Computed values

## PrAg2Si2 [I4/mmm]
DFT-PBE results
net spin moment: 0.45 μB per atom

## InAlO3 [P63/mmc], at 4.5 GPa
DFT-PBEsol results
volume strain ε_V: -2.154 %

## NbTiN [No. 31]
PET-OMAD-S (machine-learned potential) results
remark: without LO-TO splitting
highest phonon wavenumber at q = 0 (without LO–TO splitting): 575 1/cm

## AlB2-type ZrB2
DFT-PBE results
mean density of states in a window of roughly ±0.2 eV centred on E_F: 0.105 states/eV per atom
direction-averaged ω_p: 4.394 eV
bare in-plane plasma frequency ω_p,ab: 4.455 eV
c-axis Drude plasma frequency: 4.270 eV
bulk resistivity × MFP, directional mean: 23.09 10⁻¹⁶ Ω m²
(ρλ)_ab: 22.47 10⁻¹⁶ Ω m²

## H4NF [P63mc], +0.5% biaxial strain in the (0001) plane
DFT-r2SCAN results
total energy per atom referenced to zero strain: 0.050 meV atom⁻¹
average in-plane stress (tensile positive): 0.160 GPa

## ordered GaTe0.25Se0.5S0.25 [No. 156], +3% biaxial strain in the (0001) plane, other dimensions held
DFT-HSE06 results
computed direct band gap: 0.957 eV

## TaMoSe4 [P-6m2]
PBE+D3(BJ) results
remark: without LO-TO splitting
highest phonon wavenumber at q = 0 (without LO–TO splitting): 335 1/cm

## InW3 [No. 225]
PET-MAD-S 1.6 (machine-learned potential) results
volume: 16.9 Å³/atom